First-principles data

With DFT-PBEsol, we obtain for the (11-20) Hg<sub>2</sub>SeTe surface (R3m) (6.7 Å film) a calculated E<sub>g</sub>^dir of 0.664 eV.
With PET-OMat-S (machine-learned potential), we obtain for neutral Se on the Te site (Se<sub>Te</sub>) (6-fold site) in a sheet of Sc<sub>2</sub>SeTe<sub>2</sub> (35-atom cell, from the pure elements) a defect formation energy of -0.64 eV.
Calculations on a Zn substitutional on Ga (Zn<sub>Ga</sub>) in Pd<sub>5</sub>GaAs (P4/mmm) (1 in 4) with PET-OMAD-S (machine-learned potential) yield a substitution energy E<sub>sub</sub> of 0.55 eV.
Calculations on Ag3Cl2Br (Immm) with HSE06@PBE yield a calculated E<sub>gap</sub> of 2.16 eV.
With DFT-PBE, we obtain for AlTaO4 (Pbcn) (remark: doubtful: it includes the strain energy of another functional's geometry) a formation enthalpy of -2.95 eV/atom.
With LDA+U, we obtain for a (001) film of MgO (about 8 Å thick) an EA of 1.88 eV.
Calculations on spinel ZnGa2O4 (Fd-3m) with DFT-PBEsol yield a density of 6.129 g/cc, an average distance from each atom to its closest neighbor of 1.980 Å, a unit cell dimension a of 8.352 Å and an average distance d<sub>avg</sub> from Zn to the 4 nearest atoms of 1.973 Å. When ZnGa2O4 (Fd-3m) is measured, the density is 6.1544 g/cm³ and a = 8.32 Å (spinel).
Calculations on the (110) c-BP surface (20.9 Å film) with r2SCAN+rVV10 yield an EA of 5.11 eV.
Calculations on the (100) antiferrodistortive SrTiO<sub>3</sub> surface (5.5 Å film) with DFT-PBE yield an EA of 2.30 eV. In experiments on SrTiO3 (Pm-3m), the electron affinity is 3.9 eV.
With DFT-PBE, we obtain for the (001) anti-rutile Ti<sub>2</sub>N surface (6.1 Å film) a surface energy σ of 2.63 J/m2.
With DFT-PBEsol, we obtain for the (010) AuAlC<sub>2</sub>N<sub>4</sub> surface (C2/m) (6.3 Å film) an EA of 2.50 eV.
Calculations on SnHfGe<sub>2</sub>O<sub>8</sub> (P2) with r2SCAN+rVV10 yield an electron effective mass m* of 0.31 m_0.
Calculations on the (010) GeSi<sub>2</sub>N<sub>4</sub> surface (P2<sub>1</sub>/m) (7.4 Å film) with PBE+D3(BJ) yield an IP of 5.84 eV.
With HSE06@PBE, we obtain for HfSiO<sub>4</sub> (Cmmm) a calculated largest gap near E<sub>F</sub> of 3.779 eV and a calculated energy separation between the highest filled and lowest empty states of 3.779 eV. Experiment gives HfSiO4 (amorphous) a band gap of 6.0 eV.
Calculations on the (0001) rhombohedral Ni<sub>3</sub>S<sub>2</sub> surface (9.3 Å film) with DFT-PBEsol yield a WF of 5.34 eV.
With PBE0@PBE, we obtain for the (010) Ga<sub>2</sub>AlAs<sub>3</sub> surface (Imm2) (18.1 Å film) an IP of 5.80 eV.